Computed values

## InBP2 in R3m, at 4.5 GPa
PBE+D3 results
cell volume per atom: 17.3 A^3/atom